DFT results

formula & symmetry & functional & absorption cross section per unit volume of a small sphere in water from 400 to 700 nm [μm²/μm³] & absorption cross section per unit volume of a small sphere in water from 700 to 1350 nm [μm²/μm³] \\
\hline
LaAu4Ga2Al & R-3m & DFT (r2SCAN) & 15 & 3.8 \\
Ni2TiSn & P63/mmc & DFT (r2SCAN) & 10 & 4.0 \\
YSc$_2$B$_6$ & P6/mmm & DFT (r2SCAN) & 14 & 14 \\
Mg$_3$AuZn & Imma & DFT (r2SCAN) & 13 & 3.4 \\